Crystal	Symmetry	System	Functional	Seebeck coefficient at 600 K and a hole concentration of 10²¹ cm⁻³ with a scattering rate proportional to the density of states [μV/K]
antifluorite K2Se	Fm-3m	temperature: 600, doping: 21	scattering in proportion to the density of states in r²SCAN with spin-orbit coupling	255